Simulation summary

According to r2SCAN meta-GGA, a (10-10) slab of trigonal Zr2Ni4GaSb (P-3m1, no. 164) (7.1 Å film) has a work function Φ of 3.79 eV.
At the HSE06 hybrid DFT level, the (100) surface of Cs2TcBr4I2 (I4/mmm) (15.5 Å film) shows a work function Φ of 5.77 eV.